Relaxed structures from a DFT study of Mg on Si's site next to interstitial H in SiC (P63mc)

They can include metastable forms and reference structures, such as a clean host or a free molecule. Learned potentials proposed many of the starting structures, and made any amorphous part.

A periodic cell (C200HMgSi199, charge -1), relaxed in HSE06:
401
Lattice="15.3642 0 0 -7.6821 13.3058 0 0 0 20.1129" pbc="T T T"
Si 6.146 0.001 0
Si 9.219 0 0.002
Si 12.293 0 -0.001
Si -1.534 2.662 0
Si 4.61 2.661 0
Si 7.682 2.661 0.002
Si 10.756 2.662 0.003
Si -3.071 5.324 0.003
Si 0.001 5.323 0
Si 3.072 5.323 0
Si 6.146 5.323 0.002
Si 9.219 5.323 0.003
Si -4.607 7.985 0
Si -1.536 7.984 0
Si 1.536 7.984 0
Si 4.608 7.985 0
Si 7.683 7.985 -0.001
Si 0 10.644 0
Si 3.073 10.644 0
Si 6.146 10.645 -0.001
C -0.001 0 1.882
C 3.071 -0.001 1.878
C 6.144 0 1.884
C 9.218 0 1.886
C 12.293 -0.001 1.882
C -1.536 2.661 1.884
C 1.534 2.662 1.881
C 4.608 2.66 1.884
C 7.681 2.661 1.885
C 10.754 2.66 1.887
C -3.073 5.323 1.887
C -0.001 5.322 1.886
C 3.071 5.322 1.884
C 6.146 5.322 1.886
C 9.217 5.322 1.887
C -4.609 7.984 1.884
C -1.537 7.983 1.886
C 1.535 7.983 1.885
C 4.608 7.984 1.883
C 7.682 7.985 1.882
C -6.146 10.644 1.882
C -3.074 10.643 1.881
C -0.001 10.643 1.884
C 3.072 10.643 1.883
C 6.145 10.645 1.883
Si -0.001 1.773 2.513
Si 3.069 1.772 2.509
Si 6.146 1.775 2.518
Si 9.215 1.775 2.52
Si 12.292 1.773 2.513
Si -1.537 4.435 2.517
Si 1.535 4.435 2.515
Si 4.607 4.435 2.513
Si 7.681 4.432 2.52
Si 10.755 4.435 2.517
Si -3.074 7.096 2.517
Si -0.001 7.096 2.516
Si 3.072 7.096 2.515
Si 6.145 7.099 2.511
Si 9.217 7.098 2.513
Si -4.61 9.757 2.513
Si -1.538 9.757 2.515
Si 1.535 9.757 2.515
Si 4.609 9.757 2.514
Si 7.681 9.758 2.513
Si -6.147 12.418 2.512
Si -3.076 12.417 2.509
Si -0.001 12.417 2.513
Si 3.074 12.417 2.511
Si 6.145 12.418 2.513
C -0.003 1.772 4.402
C 3.064 1.769 4.394
C 6.144 1.773 4.407
C 9.213 1.774 4.41
C 12.292 1.771 4.4
C -1.539 4.434 4.407
C 1.534 4.434 4.406
C 4.605 4.435 4.4
C 7.679 4.431 4.41
C 10.753 4.434 4.404
C -3.075 7.095 4.407
C -0.002 7.095 4.407
C 3.071 7.096 4.406
C 6.144 7.102 4.396
C 9.216 7.099 4.4
C -4.613 9.756 4.402
C -1.539 9.756 4.406
C 1.535 9.757 4.406
C 4.608 9.757 4.403
C 7.68 9.758 4.403
C -6.15 12.416 4.402
C -3.081 12.414 4.394
C -0.002 12.416 4.4
C 3.076 12.415 4.396
C 6.145 12.417 4.403
Si 1.532 2.658 5.026
Si 4.599 2.656 5.017
Si 10.756 2.657 5.025
Si 13.825 2.659 5.028
Si -0.002 5.321 5.03
Si 3.072 5.321 5.031
Si 6.143 5.329 5.018
Si 9.215 5.325 5.025
Si 12.287 5.32 5.033
Si -1.539 7.982 5.03
Si 1.535 7.983 5.03
Si 4.609 7.984 5.027
Si 7.68 7.984 5.027
Si 10.751 7.982 5.028
Si -3.078 10.643 5.026
Si -0.002 10.645 5.031
Si 3.073 10.644 5.027
Si 6.144 10.644 5.027
Si 9.216 10.643 5.027
Si -4.614 13.303 5.024
Si -1.546 13.299 5.017
Si 1.541 13.3 5.018
Si 4.608 13.304 5.027
Si 7.68 13.304 5.027
Si 7.677 2.658 5.059
C 1.527 2.658 6.908
C 4.583 2.652 6.884
C 10.764 2.653 6.897
C 13.826 2.658 6.911
C -0.003 5.321 6.915
C 3.07 5.322 6.915
C 6.139 5.343 6.886
C 9.216 5.334 6.897
C 12.287 5.32 6.918
C -1.54 7.982 6.915
C 1.534 7.982 6.914
C 4.606 7.987 6.91
C 7.679 7.985 6.911
C 10.751 7.983 6.911
C -3.08 10.638 6.908
C -0.002 10.643 6.915
C 3.074 10.641 6.91
C 6.144 10.644 6.912
C 9.215 10.643 6.911
C -4.617 13.302 6.907
C -1.557 13.288 6.884
C 1.551 13.29 6.886
C 4.609 13.303 6.911
C 7.679 13.303 6.911
C 7.671 2.655 6.958
Si 7.678 0.817 7.529
Si 1.532 0.885 7.54
Si 4.606 0.885 7.532
Si 10.75 0.885 7.539
Si 13.825 0.885 7.542
Si -0.005 3.545 7.543
Si 3.061 3.544 7.544
Si 6.083 3.58 7.529
Si -1.541 6.207 7.546
Si 1.534 6.208 7.545
Si 4.607 6.215 7.549
Si 7.678 6.206 7.539
Si -3.079 8.868 7.543
Si -0.003 8.869 7.545
Si 3.073 8.871 7.544
Si 6.143 8.87 7.543
Si 9.215 8.869 7.542
Si -4.613 11.529 7.54
Si -1.546 11.524 7.544
Si 1.54 11.527 7.549
Si 4.608 11.53 7.543
Si 7.68 11.53 7.541
Si 12.289 3.542 7.55
Si 9.253 3.568 7.55
Si 10.749 6.211 7.55
C 7.678 0.629 9.343
C 5.921 3.674 9.343
C 1.53 0.884 9.432
C 4.607 0.886 9.423
C 10.752 0.884 9.431
C 13.828 0.884 9.435
C -0.008 3.547 9.434
C 3.019 3.544 9.434
C 12.319 3.541 9.441
C 9.373 3.637 9.379
C -1.538 6.208 9.436
C 1.53 6.21 9.435
C 4.59 6.249 9.44
C 7.678 6.209 9.431
C 10.763 6.237 9.441
C -3.079 8.864 9.434
C -0.002 8.865 9.435
C 3.071 8.87 9.435
C 6.145 8.874 9.435
C 9.215 8.872 9.435
C -4.615 11.528 9.432
C -1.567 11.487 9.434
C 1.561 11.495 9.44
C 4.612 11.529 9.435
C 7.68 11.531 9.434
Mg 7.601 2.615 9.607
Si 3.076 0.002 10.046
Si 4.579 2.683 10.026
Si 10.758 2.674 10.042
Si 3.07 5.322 10.048
Si 6.12 5.327 10.039
Si 9.231 5.319 10.042
Si -0.002 10.642 10.048
Si -1.533 13.269 10.026
Si 1.527 13.281 10.039
Si 12.285 0.001 10.052
Si -1.531 2.659 10.056
Si 1.516 2.66 10.054
Si -0.004 5.32 10.053
Si 12.286 5.319 10.052
Si -4.608 7.989 10.056
Si -1.54 7.982 10.053
Si 1.535 7.983 10.053
Si 4.601 7.995 10.056
Si 7.68 7.977 10.052
Si -3.084 10.628 10.054
Si 3.079 10.632 10.056
Si 6.146 10.645 10.054
Si 9.215 10.644 10.053
Si 7.68 13.303 10.053
H 8.202 2.962 11.192
C 0.002 0 11.942
C 3.075 0.001 11.937
C 6.151 -0.001 11.928
C 9.223 0.002 11.947
C 12.293 0 11.943
C -1.531 2.66 11.946
C 1.536 2.66 11.943
C 4.611 2.667 11.928
C -3.074 5.322 11.945
C 0 5.322 11.942
C 3.074 5.323 11.94
C 6.149 5.326 11.947
C -4.608 7.989 11.946
C -1.537 7.984 11.942
C 1.537 7.984 11.942
C 4.609 7.989 11.946
C 7.683 7.985 11.943
C -6.145 10.646 11.942
C -3.075 10.645 11.943
C 0.001 10.645 11.94
C 3.078 10.642 11.946
C 6.147 10.646 11.943
C 10.759 2.659 11.951
C 9.219 5.327 11.951
C 7.736 2.692 12.133
Si 6.147 1.775 12.539
Si 0.003 1.774 12.572
Si 3.079 1.777 12.562
Si 9.265 1.751 12.643
Si 12.296 1.776 12.57
Si -1.537 4.435 12.569
Si 1.539 4.435 12.567
Si 4.615 4.438 12.565
Si 10.753 4.434 12.575
Si 7.685 4.487 12.643
Si -3.073 7.097 12.569
Si 0 7.097 12.567
Si 3.074 7.097 12.567
Si 6.144 7.099 12.569
Si 9.223 7.1 12.57
Si -4.608 9.761 12.572
Si -1.535 9.76 12.567
Si 1.537 9.759 12.567
Si 4.611 9.759 12.574
Si 7.683 9.758 12.569
Si -6.142 12.421 12.566
Si -3.067 12.423 12.562
Si 0.005 12.422 12.565
Si 3.074 12.416 12.569
Si 6.147 12.42 12.569
C 6.158 1.781 14.447
C 0.005 1.775 14.465
C 3.079 1.777 14.458
C 9.243 1.763 14.515
C 12.299 1.775 14.467
C -1.534 4.436 14.464
C 1.539 4.437 14.462
C 4.614 4.439 14.464
C 10.755 4.436 14.474
C 7.685 4.462 14.515
C -3.071 7.098 14.464
C 0.002 7.097 14.462
C 3.075 7.098 14.463
C 6.146 7.102 14.467
C 9.223 7.103 14.467
C -4.606 9.762 14.465
C -1.534 9.759 14.462
C 1.539 9.758 14.463
C 4.612 9.759 14.467
C 7.685 9.76 14.463
C -6.142 12.421 14.461
C -3.067 12.423 14.458
C 0.006 12.421 14.464
C 3.078 12.417 14.467
C 6.149 12.42 14.463
Si 0.004 0.001 15.082
Si 3.078 0.003 15.078
Si 6.152 0.006 15.076
Si 12.295 0 15.084
Si -1.531 2.662 15.084
Si 1.542 2.662 15.08
Si 4.618 2.664 15.076
Si 7.692 2.667 15.091
Si 10.77 2.663 15.104
Si -3.071 5.324 15.086
Si 0.002 5.323 15.082
Si 3.076 5.324 15.082
Si 6.141 5.334 15.102
Si 9.228 5.335 15.104
Si -4.606 7.988 15.084
Si -1.535 7.985 15.082
Si 1.538 7.984 15.082
Si 4.61 7.986 15.084
Si 7.684 7.987 15.084
Si -6.143 10.648 15.082
Si -3.069 10.649 15.08
Si 0.002 10.647 15.082
Si 3.075 10.644 15.084
Si 6.148 10.646 15.083
Si 1.544 13.296 15.102
C 0.002 0.001 16.969
C 3.076 0.002 16.967
C 6.149 0.004 16.967
C 12.294 0.001 16.972
C -1.533 2.663 16.972
C 1.54 2.663 16.968
C 4.614 2.663 16.967
C 7.685 2.663 16.977
C 10.763 2.664 16.985
C -3.069 5.324 16.974
C 0.002 5.324 16.969
C 3.074 5.324 16.97
C 6.143 5.328 16.984
C 9.225 5.328 16.985
C -4.606 7.986 16.972
C -1.534 7.985 16.969
C 1.538 7.984 16.97
C 4.61 7.985 16.972
C 7.684 7.985 16.972
C -6.144 10.647 16.969
C -3.07 10.647 16.968
C 0.002 10.645 16.97
C 3.074 10.645 16.972
C 6.148 10.646 16.971
C 1.54 13.301 16.984
Si 1.539 0.888 17.596
Si 4.612 0.889 17.595
Si 7.684 0.888 17.602
Si 10.758 0.887 17.605
Si 13.831 0.888 17.599
Si 0.004 3.55 17.598
Si 3.077 3.549 17.596
Si 6.147 3.55 17.602
Si 9.223 3.551 17.606
Si 12.297 3.551 17.606
Si -1.534 6.211 17.599
Si 1.538 6.21 17.598
Si 4.608 6.212 17.605
Si 7.684 6.212 17.605
Si 10.761 6.213 17.606
Si -3.07 8.873 17.598
Si 0.001 8.871 17.598
Si 3.074 8.871 17.599
Si 6.147 8.872 17.599
Si 9.221 8.872 17.599
Si -4.607 11.534 17.596
Si -1.534 11.535 17.596
Si 1.538 11.529 17.605
Si 4.611 11.532 17.599
Si 7.684 11.533 17.598
C 1.537 0.888 19.487
C 4.61 0.888 19.488
C 7.683 0.887 19.493
C 10.756 0.887 19.495
C 13.829 0.888 19.49
C 0.001 3.549 19.489
C 3.074 3.549 19.489
C 6.146 3.549 19.493
C 9.22 3.549 19.496
C 12.294 3.55 19.496
C -1.535 6.21 19.491
C 1.537 6.21 19.49
C 4.608 6.211 19.495
C 7.683 6.211 19.495
C 10.758 6.211 19.496
C -3.071 8.871 19.489
C 0 8.871 19.49
C 3.072 8.87 19.49
C 6.146 8.871 19.49
C 9.22 8.871 19.49
C -4.608 11.532 19.487
C -1.535 11.533 19.489
C 1.537 11.53 19.495
C 4.61 11.532 19.49
C 7.683 11.532 19.489
Si 0.001 0.001 20.11
Si 3.073 0 20.108
Si 1.537 2.662 20.11
Si -6.145 10.645 20.11
Si -3.072 10.645 20.11

A periodic cell (C200HMgSi199, charge +1, net moment 2 μB), relaxed in DD-r2SCAN (15.1% exact exchange):
401
Lattice="15.3472 0 0 -7.6736 13.2911 0 0 0 20.0951" pbc="T T T"
Si 12.277 0 -0.002
Si 10.743 2.659 -0.002
Si -3.07 5.317 -0.001
Si -0.001 5.317 -0.002
Si 9.209 5.317 -0.001
Si -4.604 7.975 -0.001
Si -1.535 7.975 -0.001
Si 7.674 7.975 -0.002
Si -6.139 10.632 -0.002
Si -3.07 10.632 -0.001
Si 0 10.632 -0.002
Si 3.069 10.633 -0.002
Si 6.138 10.633 -0.002
C -0.001 -0.001 1.88
C 3.069 -0.001 1.882
C 6.139 -0.001 1.882
C 9.209 0 1.881
C 12.278 0 1.882
C -1.536 2.659 1.881
C 1.534 2.658 1.882
C 4.605 2.658 1.881
C 7.674 2.658 1.882
C 10.744 2.659 1.882
C -3.069 5.317 1.883
C -0.001 5.317 1.882
C 3.07 5.317 1.882
C 6.139 5.317 1.882
C 9.209 5.317 1.883
C -4.604 7.975 1.883
C -1.535 7.974 1.883
C 1.534 7.975 1.881
C 4.605 7.976 1.88
C 7.674 7.975 1.882
C -6.139 10.632 1.882
C -3.069 10.632 1.883
C 0 10.632 1.882
C 3.069 10.633 1.882
C 6.139 10.633 1.882
Si -0.003 1.77 2.504
Si 3.07 1.772 2.505
Si 6.14 1.771 2.504
Si 9.21 1.771 2.506
Si 12.277 1.772 2.508
Si -1.535 4.431 2.509
Si 1.533 4.431 2.506
Si 4.605 4.43 2.505
Si 7.675 4.431 2.507
Si 10.744 4.43 2.51
Si -3.069 7.089 2.511
Si 0 7.089 2.509
Si 3.07 7.092 2.504
Si 6.139 7.091 2.506
Si 9.209 7.089 2.51
Si -4.604 9.746 2.51
Si -1.535 9.746 2.51
Si 1.535 9.748 2.508
Si 4.604 9.748 2.509
Si 7.673 9.747 2.509
Si -6.141 12.404 2.506
Si -3.069 12.403 2.507
Si 0.002 12.404 2.506
Si 3.07 12.405 2.509
Si 6.138 12.405 2.509
C -0.005 1.769 4.394
C 3.071 1.771 4.399
C 6.142 1.77 4.397
C 9.212 1.77 4.396
C 12.277 1.771 4.398
C -1.534 4.43 4.402
C 1.535 4.43 4.397
C 4.606 4.429 4.399
C 7.675 4.43 4.398
C 10.744 4.43 4.401
C -3.069 7.088 4.402
C 0.001 7.088 4.402
C 3.07 7.095 4.394
C 6.139 7.092 4.397
C 9.208 7.089 4.401
C -4.604 9.747 4.401
C -1.534 9.746 4.401
C 1.535 9.748 4.398
C 4.604 9.748 4.4
C 7.673 9.747 4.4
C -6.142 12.404 4.397
C -3.069 12.404 4.398
C 0.004 12.403 4.396
C 3.07 12.405 4.4
C 6.138 12.404 4.4
Si 12.277 -0.001 5.019
Si 1.526 2.653 5.002
Si 4.611 2.655 5.007
Si 7.681 2.656 5.009
Si 10.744 2.657 5.018
Si 13.809 2.656 5.015
Si -3.069 5.317 5.021
Si 0 5.316 5.019
Si 3.07 5.326 5.002
Si 6.141 5.321 5.008
Si 9.21 5.317 5.019
Si -4.604 7.975 5.02
Si -1.535 7.975 5.021
Si 1.535 7.979 5.015
Si 4.605 7.978 5.017
Si 7.674 7.976 5.018
Si -3.069 10.631 5.019
Si 0.001 10.632 5.018
Si 3.07 10.634 5.019
Si 6.138 10.633 5.019
Si 9.207 10.632 5.018
Si -4.607 13.286 5.008
Si -1.529 13.286 5.009
Si 1.537 13.29 5.018
Si 7.671 13.289 5.017
C 12.277 -0.001 6.905
C 15.345 -0.001 6.905
C 4.62 2.649 6.922
C 1.529 2.65 6.886
C 7.687 2.652 6.892
C 10.745 2.656 6.903
C 13.806 2.654 6.902
C -3.069 5.316 6.907
C 0.002 5.315 6.911
C 3.074 5.326 6.886
C 6.141 5.327 6.894
C 9.209 5.316 6.906
C -4.604 7.975 6.906
C -1.534 7.974 6.907
C 1.536 7.982 6.902
C 4.604 7.978 6.905
C 7.673 7.977 6.904
C -3.069 10.632 6.906
C 0.003 10.632 6.903
C 3.07 10.634 6.905
C 6.138 10.634 6.905
C 9.206 10.632 6.904
C -4.612 13.284 6.894
C -1.523 13.283 6.892
C 1.537 13.29 6.904
Si 3.072 3.543 7.436
Si 4.611 0.85 7.505
Si 1.531 0.88 7.525
Si 7.679 0.883 7.528
Si 10.744 0.885 7.533
Si 13.808 0.883 7.534
Si -0.018 3.537 7.525
Si 9.216 3.544 7.531
Si 12.274 3.544 7.533
Si 6.173 3.557 7.505
Si -1.537 6.204 7.535
Si 1.533 6.222 7.525
Si 4.608 6.209 7.525
Si 7.679 6.208 7.53
Si 10.744 6.203 7.534
Si -3.07 8.859 7.534
Si -0.002 8.864 7.533
Si 3.07 8.866 7.534
Si 6.14 8.864 7.533
Si 9.209 8.861 7.532
Si -4.606 11.512 7.53
Si -1.53 11.513 7.531
Si 1.536 11.519 7.533
Si 4.603 11.519 7.534
Si 7.671 11.517 7.533
H 1.925 4.205 8.9
C 2.794 3.703 9.303
C 4.601 0.677 9.361
C 1.526 0.873 9.424
C 7.675 0.886 9.423
C 10.743 0.885 9.425
C 13.806 0.884 9.426
C -0.042 3.536 9.433
C 9.229 3.546 9.424
C 12.267 3.546 9.424
C 6.319 3.652 9.361
C -1.54 6.206 9.426
C 1.521 6.243 9.433
C 4.611 6.217 9.424
C 7.688 6.222 9.422
C 10.743 6.205 9.425
C -3.071 8.859 9.425
C -0.007 8.869 9.424
C 3.067 8.868 9.426
C 6.139 8.867 9.425
C 9.209 8.86 9.423
C -4.614 11.496 9.422
C -1.526 11.501 9.424
C 1.535 11.52 9.425
C 4.602 11.52 9.425
C 7.668 11.516 9.425
Mg 4.515 2.71 9.948
Si 9.214 5.318 10.048
Si 12.273 5.317 10.048
Si -4.605 7.975 10.048
Si -1.538 7.978 10.048
Si -3.068 10.627 10.048
Si 3.069 10.638 10.049
Si 6.134 10.636 10.049
Si 1.539 13.289 10.048
Si 4.599 13.288 10.049
Si 1.451 2.611 10.08
Si 7.703 2.651 10.057
Si 10.748 2.654 10.051
Si 13.782 2.654 10.052
Si -0.018 5.327 10.059
Si 3.069 5.412 10.08
Si 6.151 5.355 10.063
Si 1.523 8.003 10.052
Si 4.605 7.995 10.05
Si 7.673 7.989 10.052
Si 0.006 10.631 10.051
Si 9.195 10.626 10.052
Si -4.631 13.262 10.063
Si -1.514 13.269 10.057
Si 7.657 13.28 10.05
C 9.207 0.001 11.933
C 12.275 0 11.933
C 1.527 2.653 11.941
C 7.677 2.658 11.936
C 10.742 2.658 11.933
C 13.805 2.657 11.935
C -3.071 5.317 11.931
C -0.003 5.318 11.936
C 3.07 5.325 11.941
C 6.141 5.326 11.938
C 9.208 5.318 11.931
C -4.606 7.975 11.931
C -1.536 7.976 11.931
C 1.532 7.981 11.935
C 4.603 7.98 11.934
C 7.673 7.979 11.933
C -3.071 10.633 11.931
C 0 10.634 11.933
C 3.068 10.635 11.933
C 6.137 10.634 11.933
C 9.204 10.632 11.933
C -4.611 13.284 11.938
C -1.533 13.288 11.936
C 7.669 13.29 11.934
C 4.603 2.659 12.102
Si -0.015 1.766 12.572
Si 3.052 1.756 12.578
Si 6.154 1.763 12.575
Si 9.212 1.771 12.567
Si 12.273 1.77 12.567
Si -1.54 4.43 12.565
Si 1.529 4.434 12.566
Si 7.677 4.432 12.565
Si 10.743 4.431 12.563
Si 4.61 4.454 12.578
Si -3.071 7.089 12.562
Si -0.003 7.094 12.565
Si 3.067 7.105 12.572
Si 6.14 7.1 12.569
Si 9.208 7.09 12.562
Si -4.606 9.746 12.562
Si -1.535 9.747 12.563
Si 7.67 9.749 12.566
Si 1.534 9.752 12.567
Si 4.602 9.752 12.565
Si -6.148 12.399 12.569
Si -3.069 12.401 12.565
Si 0.003 12.402 12.567
Si 3.068 12.406 12.564
Si 6.133 12.404 12.565
C -0.004 1.772 14.455
C 3.062 1.768 14.467
C 6.147 1.768 14.468
C 9.21 1.772 14.453
C 12.276 1.772 14.454
C -1.536 4.431 14.452
C 1.534 4.431 14.451
C 4.604 4.439 14.467
C 7.673 4.431 14.453
C 10.742 4.431 14.451
C -3.07 7.089 14.45
C -0.001 7.09 14.452
C 3.068 7.093 14.455
C 6.138 7.092 14.454
C 9.207 7.089 14.451
C -4.605 9.747 14.451
C -1.536 9.747 14.451
C 1.534 9.749 14.454
C 4.603 9.749 14.452
C 7.672 9.748 14.453
C -6.142 12.403 14.454
C -3.07 12.405 14.453
C 0.001 12.404 14.453
C 3.068 12.406 14.452
C 6.137 12.405 14.452
Si 9.208 0 15.075
Si 12.276 0 15.075
Si 1.528 2.659 15.079
Si 4.605 2.658 15.074
Si 7.679 2.659 15.079
Si 10.743 2.659 15.075
Si 13.808 2.659 15.076
Si -3.071 5.318 15.073
Si -0.003 5.318 15.074
Si 3.065 5.322 15.079
Si 6.144 5.322 15.079
Si 9.209 5.318 15.074
Si -4.605 7.975 15.073
Si -1.537 7.975 15.073
Si 1.532 7.978 15.076
Si 4.604 7.978 15.077
Si 7.674 7.977 15.075
Si -3.07 10.631 15.074
Si -0.001 10.632 15.075
Si 3.068 10.635 15.075
Si 6.137 10.634 15.075
Si 9.207 10.631 15.075
Si -4.607 13.284 15.079
Si -1.533 13.286 15.079
Si 7.67 13.289 15.077
C -0.001 0 16.957
C 3.069 -0.001 16.959
C 6.138 -0.001 16.959
C 9.208 0 16.957
C 12.277 0 16.957
C -1.536 2.659 16.957
C 1.533 2.659 16.959
C 4.604 2.659 16.956
C 7.674 2.659 16.959
C 10.743 2.659 16.957
C -3.07 5.317 16.956
C -0.001 5.317 16.956
C 3.068 5.318 16.959
C 6.139 5.318 16.959
C 9.208 5.317 16.956
C -4.605 7.975 16.955
C -1.536 7.975 16.956
C 1.534 7.975 16.957
C 4.604 7.976 16.957
C 7.674 7.975 16.957
C -6.139 10.633 16.957
C -3.07 10.633 16.956
C -0.001 10.633 16.957
C 3.069 10.634 16.957
C 6.138 10.633 16.956
Si 1.533 0.886 17.586
Si 4.604 0.886 17.585
Si 7.674 0.886 17.586
Si 10.743 0.887 17.585
Si 13.811 0.886 17.585
Si -0.002 3.546 17.586
Si 3.069 3.545 17.585
Si 6.139 3.545 17.585
Si 9.209 3.546 17.586
Si 12.277 3.545 17.585
Si -1.536 6.203 17.584
Si 1.533 6.204 17.586
Si 4.604 6.204 17.586
Si 7.675 6.204 17.586
Si 10.743 6.203 17.585
Si -3.07 8.86 17.585
Si -0.002 8.861 17.585
Si 3.068 8.862 17.585
Si 6.139 8.862 17.585
Si 9.208 8.861 17.585
Si -4.605 11.517 17.586
Si -1.535 11.517 17.586
Si 1.534 11.519 17.585
Si 4.603 11.519 17.585
Si 7.673 11.518 17.585
C 1.534 0.886 19.474
C 4.604 0.886 19.474
C 7.673 0.886 19.474
C 10.743 0.887 19.474
C 13.812 0.887 19.474
C -0.001 3.545 19.474
C 3.069 3.545 19.474
C 6.139 3.545 19.474
C 9.209 3.545 19.474
C 12.277 3.545 19.473
C -1.535 6.203 19.473
C 1.534 6.203 19.474
C 4.604 6.203 19.474
C 7.674 6.203 19.475
C 10.743 6.203 19.474
C -3.07 8.86 19.474
C -0.001 8.861 19.473
C 3.069 8.861 19.474
C 6.139 8.861 19.474
C 9.209 8.861 19.474
C -4.604 11.518 19.475
C -1.535 11.518 19.474
C 1.534 11.519 19.474
C 4.604 11.519 19.474
C 7.673 11.519 19.474
Si -0.001 -0.001 20.092
Si 3.069 -0.001 20.093
Si 6.139 -0.001 20.093
Si 9.209 0 20.093
Si -1.536 2.659 20.093
Si 1.534 2.658 20.093
Si 4.604 2.658 20.092
Si 7.674 2.658 20.093
Si 3.069 5.317 20.093
Si 6.139 5.317 20.093
Si 1.534 7.976 20.093
Si 4.604 7.976 20.092
